crystal  system  functional  remark  result
an isolated pair of neutral Tc and Sb atoms  lowest electronic state found, spin-unrestricted  scalar-relativistic ωB97M-V  unlike r2SCAN's  net unpaired electron count at an internuclear distance of 2.2 Å 2; net unpaired electron count at an internuclear distance of 2.4 Å 2
C on an interfacial Si site (coincidence interface, Si-terminated CoSi2(111) / Ru(0001))  one solute atom per 0.86 nm², matched at 7:13 surface cells, rotated by 5.2°, Ru strained by 2% and 2%  RPBE  the same calculation in r2SCAN missed its lab check; an idealized interface, with no sites tried inside the Ru; the conductor would break within itself first  Rice-Wang change in work of separation per solute atom, solute on the Ru fracture surface (negative if embrittling) -0.72 eV
Ge–O bond cleavage in GeCl2(OH)-OGeH3 (a cluster model of GeO2) by F⁻ in aqueous solution  3 further explicit waters, etchant at 1 mol/L, associative path  ωB97M-V/SMD//B3LYP-D4  this method missed its lab check  G(reactant complex) − G(separated reactants) at 25 °C 18.4 kJ/mol; ΔG_TS1 relative to the sum of the isolated reactants (Ge–F bond making, T = 25 °C) 25.4 kJ/mol; Gibbs free energy of the first intermediate (adduct) relative to the separated reactants at 25 °C -8.3 kJ/mol; ΔG‡(TS2) with respect to the separated reactants for Ge–O bond formation at 25 °C 8.4 kJ/mol; ΔG(IM2) relative to isolated reactants (adduct, T = 25 °C) 2.1 kJ/mol; G(TS3, 3 H transfers) − ΣG(isolated reactants) at 25 °C 31.6 kJ/mol
c-Si (Fd-3m) at a substitutional Sn doping level of 2.3×10²⁰ cm⁻³ (atomic fraction 0.463%)  periodic array of neutral dopants, at the undoped r2SCAN lattice, site symmetry -43m  DFT (r2SCAN)  not checked against measurements  average first-shell distance around tin 2.532 Å; magnitude of the Sn off-centring from the lattice site 0.00 Å; average first-shell distance around the replaced atom in the undoped lattice 2.357 Å